Simulation summary

- ordered Ba₀.₂Sr₀.₈O (space group C2/m, no. 12): PBEsol lowest optical phonon at the zone centre (negative if imaginary) 78.13 cm⁻¹, mean electronic relative permittivity 3.987, mean lattice thermal conductivity at 300 K 4.001 W/(m K), mean lattice thermal conductivity at 300 K with a single isotope of each element 4.006 W/(m K), long-wavelength refractive index (mean over directions) 1.997
- TiMoGeC3 (space group P3m1), +1.6% biaxial strain in the (0001) plane, other dimensions held: r²SCAN lowest optical phonon at the zone centre (negative if imaginary) 65.25 cm⁻¹
- C1 N3 Nb2 Ru2 (space group P2/m, no. 10): PBEsol density of states within about 0.2 eV of the Fermi level 0.423 states/eV per atom, shear modulus (Hill average) 123.6 GPa, Young's modulus (Hill average) 328.5 GPa, Poisson's ratio (Hill average) 0.329, longitudinal speed of sound in a polycrystal 7.324 km/s, transverse speed of sound in a polycrystal 3.696 km/s
- ordered Sc₀.₈₇₅Al₀.₁₂₅N (space group Cmmm, no. 65): HSE06 theoretical smallest direct gap 1.168 eV
- Hf1 Ni2 Si2 (space group I4/mmm, no. 139): TM energy of formation -0.86 eV per atom
- Co1 Ni5 (space group P6̄m2, no. 187): r²SCAN lattice constant a 2.452 Å, lattice constant c 12.16 Å, density 9.244 g/cm³, mean distance to the nearest neighbour 2.452 Å
- Al1 Ca1 Cu1 Y1 (space group F4̄3m, no. 216): PBEsol bulk modulus 57 GPa
- Au1 Ba2 In3 (space group Cm, no. 8), 2 GPa: PBEsol volume 28.3 Å³ per atom